LaAuCdP₂ in #156
functional: r2SCAN meta-GGA
heat of formation: -0.85 eV atom⁻¹

NaTlRe₂O₈ in #164
functional: r2SCAN+rVV10
D_calc: 5.37 g/cm3
ΔE vs. competing phases: 38 meV atom⁻¹
cohesive energy per atom: 5.31 eV atom⁻¹

Zr₄PtCu in #97
functional: r2SCAN meta-GGA
D_calc: 8.79 g/cm3
ΔE vs. competing phases: -2 meV atom⁻¹
cohesive energy per atom: 5.87 eV atom⁻¹
density of states at the Fermi energy: 0.91 per eV per atom

Lu₃Nb₂C₅ in #166
functional: r2SCAN meta-GGA
heat of formation: -0.58 eV atom⁻¹

indium selenide iodide in #62
functional: an optimally tuned hybrid with spin-orbit coupling
calculated energy band gap: 2.08 eV

K₂PdAs₂ in #63
functional: r2SCAN, of the electrons alone, at long wavelengths
refractive index anisotropy (Δn): 0.633

HfTiN in #65
functional: DFT (PBEsol)
ρ(300 K): 26.6 μΩ cm

Ba₂P in #166
functional: optB86b-vdW
average volume per atom: 47.9 Å³/atom

NiPtIn2Sn2 in P-4m2
functional: r2SCAN meta-GGA
heat of formation: -0.37 eV atom⁻¹

Rb₂TlInBr₆ in #225
functional: r2SCAN+rVV10
average volume per atom: 37.6 Å³/atom

lead carbodiimide in #62
functional: r2SCAN meta-GGA
D_calc: 6.37 g/cm3
ΔE vs. competing phases: 64 meV atom⁻¹
cohesive energy per atom: 4.95 eV atom⁻¹
measured: density = 6.6 g/cm³ (293 K)

ZnTi₃N₂ in #194
functional: r2SCAN meta-GGA
average volume per atom: 11.9 Å³/atom